Calculated properties

compound  space group  system  functional  ΔH relative to P6222 [meV/atom]
NiMg<sub>2</sub>  I4/mcm, No. 140  at 20 gigapascals  MACE-MPA-0 (machine-learned potential)  5.51
alpha-cristobalite-type CO2  P41212  at 9 GPa  r2SCAN meta-GGA  -295.1